α-cristobalite SiO2(101) with 4.9 single silanols per nm², Te atom (in C3H9ClSbSiTe; bonded to Si and Sb) of the adsorbed product of the step O-SbCl2* + Te(SiMe3)2 → O-SbCl(Te(SiMe3))* + SiMe3Cl (earlier: SbCl3 binds at O-H and loses Cl as HCl), coverage 0.61 per nm²
functional: HSE06 ΔSCF on r2SCAN+rVV10 geometries
remark: not checked against measurements; the product may have lower forms; less sure, as electrons probably drifted into a level that the hole pulls down
core-level Te 3d5/2 binding-energy shift (relative to Te bonded to 2 Si in gaseous Te(SiMe3)2): 0.04 eV